Q: What does HSE06 on r2SCAN geometries give for an O atom (bonded to 1 In, 1 Ga and 1 Zn; 3.24 Å from the defect) at interstitial H (charge +1; as a hydroxyl; nearest metals Ga at 2.4 Å, Ga at 2.5 Å, Zn at 2.9 Å, Zn at 3.1 Å and Ga at 3.2 Å) in InGaZnO$_{4}$ in a low-density amorphous state at 5.24 g/cm³ (remark: such values missed their lab check; a learned potential made the glass)?
A: The ¹⁷O NMR quadrupolar coupling parameter C_Q is 5.39 MHz.